{"formula": "AlGa3As4", "sg": "Cm", "case": "(010) surface, 6.0 Å film", "xc": "LDA", "ionization potential [eV]": 5.55}
{"formula": "Cd2SbPS6", "case": "neutral vacant S site (Va_S) (3-fold site) in a sheet, 30-atom cell", "xc": "PBEsol", "remark": "doubtful", "ionization potential [eV]": 5.96}
{"formula": "(11-20)-oriented ZnHgSe2 surface", "sg": "P3m1", "case": "8.3 Å film", "xc": "revPBE", "ionization potential [eV]": 5.51}
{"formula": "BiSb7S6Se6", "case": "two-dimensional crystal", "xc": "HSE06", "remark": "doubtful", "ionization potential [eV]": 5.71}
{"formula": "InAlS3", "sg": "R3c", "case": "(11-20) surface, 12.7 Å film", "xc": "LDA", "ionization potential [eV]": 6.44}
{"formula": "CdSe", "case": "(110) thin film, about 9 Å thick, with S for the outermost Se", "xc": "LDA", "ionization potential [eV]": 6.06}
{"formula": "3R-MoSSe", "sg": "R3m", "case": "two-dimensional crystal, 1 layer", "xc": "PBE+D3(BJ)", "remark": "doubtful", "ionization potential [eV]": 5.24}
{"formula": "Cd3SeS2", "sg": "Imm2", "case": "(100) surface, 6.3 Å film", "xc": "PBEsol", "ionization potential [eV]": 5.78}
{"formula": "Cu2ClI", "sg": "Pmc21", "case": "(010) surface, 14.0 Å film", "xc": "PBE", "ionization potential [eV]": 5.01}
{"formula": "bct C", "sg": "I4/mmm", "case": "(101) surface, 6.5 Å film, hydrogen-capped", "xc": "LDA", "ionization potential [eV]": 3.49}
{"formula": "GaAl2As3", "sg": "Imm2", "case": "(010) surface, 12.1 Å film", "xc": "r²SCAN", "ionization potential [eV]": 5.45}
{"formula": "(11-20)-oriented CaBaF4 surface", "sg": "R-3m", "case": "8.3 Å film", "xc": "revPBE", "ionization potential [eV]": 5.99}
{"formula": "BiSbSeTe2", "sg": "R3m", "case": "two-dimensional crystal, 1 layer", "xc": "LDA", "remark": "doubtful", "ionization potential [eV]": 5.39}
{"formula": "MgCdSe2", "sg": "R3m", "case": "(11-20) surface, 6.4 Å film", "xc": "revPBE+D3(BJ)", "ionization potential [eV]": 5.75}
{"formula": "(11-20)-oriented rhombohedral NbLiO3 surface", "sg": "R3c", "case": "5.1 Å film", "xc": "PBEsol", "ionization potential [eV]": 6.37}
{"formula": "GaSe", "case": "neutral Se vacancy (site 2 of 3) in a sheet, 36-atom cell", "xc": "PBEsol", "ionization potential [eV]": 5.48}
{"formula": "(110)-oriented Zn2Mg3O5 surface", "sg": "I4/mmm", "case": "8.5 Å film", "xc": "PBEsol", "ionization potential [eV]": 4.95}
{"formula": "(010)-oriented BiSb3Se2Te4 surface", "sg": "Cm", "case": "8.4 Å film", "xc": "PBE", "ionization potential [eV]": 5.12}
{"formula": "(110)-oriented thortveitite-type In2Ge2O7 surface", "case": "10.6 Å film", "xc": "PBE", "ionization potential [eV]": 7.39}
{"formula": "Ag2O", "case": "(111) thin film, about 11 Å thick, with S for the outermost O", "xc": "PBEsol", "ionization potential [eV]": 5.20}
{"formula": "(110)-oriented cubic Rb2Se surface", "case": "11.5 Å film", "xc": "PBE", "ionization potential [eV]": 3.34}
{"formula": "alpha-GeTe", "sg": "R3m", "case": "(11-20) surface, 12.7 Å film", "xc": "PBE", "ionization potential [eV]": 4.78}
{"formula": "w-BN", "sg": "P63mc", "case": "(11-20) surface, 12.8 Å film", "xc": "PBE0@PBE", "ionization potential [eV]": 7.92}
{"formula": "GaIn2Al3Te3Se3", "case": "two-dimensional crystal", "xc": "r²SCAN", "remark": "doubtful", "ionization potential [eV]": 5.70}